Simulation summary

clean Ir(111) surface, surface Ir atom (bonded to 9 Ir, and to C of the adsorbate; 0.2 Å above the adsorbate-free surface's top heavy atom) beside intact adsorbed MgCp2, θ = 0.98 nm⁻²; RPBE ΔSCF on r²SCAN+rVV10 geometries (remark: its lab check passed, but had no case like this; partly dissociated, with a bond stretched by over 18%); core-level Ir 4f7/2 binding energy (from the Fermi level, calibrated to one measured line): 60.52 eV; core-level Ir 4f7/2 binding-energy shift (relative to the substrate's own line): -0.29 eV